ordered CuIn0.5Ga0.5Te2 [I-42m, No. 121], at a temperature of 300 K by r2SCAN+rVV10 → frequency below which heat is carried in 100 nm grains (50%) 46 cm-1, frequency below which heat is carried in 100 nm grains (90%) 97 cm-1
BiTeO4 [C2, No. 5] by r2SCAN → percent change of axes for 1 percent of volume (a) 0.21, percent change of axes for 1 percent of volume (b) 0.51, percent change of axes for 1 percent of volume (c) 0.26
GaCa3N3 [Cmcm, No. 63], at a temperature of 600 K by r2SCAN → frequency below which heat is carried (50%) 70 cm-1, frequency below which heat is carried (90%) 273 cm-1
Sc3GaO6 [R-3], at 300 K by r2SCAN → lattice thermal conductivity 13 W/(m K), isotopically pure lattice thermal conductivity 13 W/(m K), lattice thermal conductivity in 100 nm grains 7.6 W/(m K), lattice thermal diffusivity 4.6 mm²/s, isochoric heat capacity 2.75 MJ/(m³ K), heat capacity weighted anharmonic linewidth percent of frequency 1.5